aluminium tetraoxycarbide (Cmc21) (+4.5% shear strain between [010] and [100]) was studied in GW (G₀W₀@r²SCAN), where its photon energy at which the absorption coefficient reaches 10 μm⁻¹ equals 6.911 eV, its reflectivity at 589 nm equals 6.782 %, its index of refraction at 589 nm equals 1.704, its absorption index k at 589 nm equals 0.000, its index of refraction at 193 nm equals 2.043 and its absorption index k at 193 nm equals 0.087. Measurements on unstrained Al4CO4 (orthorhombic) find a refractive index of 1.985 (at 589 nm, least principal value).